| Compound | Space group | Functional | Remark | Magnetic moment per atom [μB/atom] |
|---|---|---|---|---|
| Sc2IrCu | Fm-3m | r²SCAN | - | 0.00 |
| tetragonal ZrVGe | No. 129 | r²SCAN | - | 0.00 |
| tetragonal Be<sub>5</sub>GeO<sub>4</sub>N<sub>2</sub> | No. 115 | r²SCAN | - | 0.00 |
| orthorhombic Na<sub>3</sub>Li<sub>5</sub>F<sub>8</sub> | No. 22 | GGA-PBEsol | - | 0.00 |
| rhombohedral AlSbO<sub>3</sub> | No. 160 | r²SCAN+rVV10 | - | 0.00 |
| orthorhombic mercury(II) sulfide | No. 62 | r²SCAN+rVV10 | - | 0.00 |
| CrOF | Pca21 | r²SCAN+U | - | 0.00 |
| tetragonal Ti<sub>3</sub>O<sub>4</sub> | No. 88 | r²SCAN+U | - | 0.00 |
| orthorhombic europium(III) borate | No. 19 | r²SCAN | - | 1.20 |
| MgV(BO3)2 | R-3 | r²SCAN+U | - | 0.10 |
| monoclinic HfBrCl | No. 11 | HSEsol | - | 0.00 |
| monoclinic GaAlTe<sub>2</sub> | No. 8 | r²SCAN+rVV10 | - | 0.00 |
| hexagonal RbFeO<sub>3</sub> | No. 194 | r²SCAN+U | - | 0.00 |
| tetragonal Tl<sub>2</sub>PtSnS<sub>4</sub> | No. 140 | r²SCAN+rVV10 | - | 0.00 |
| rhombohedral Ba<sub>6</sub>Fe<sub>3</sub>Ge<sub>5</sub>Te<sub>5</sub> | No. 166 | r²SCAN | the magnetic order is undecided | 0.39 |
| K4(CO3)(O2) | P21 | GGA-PBEsol | - | 0.00 |